Simulation summary

crystal	symmetry	functional	magnetic moment per atom [μB per atom]
Cu3VS3	Imm2	r2SCAN+rVV10	0.29
SrGaS3	C2	r2SCAN+rVV10	0.00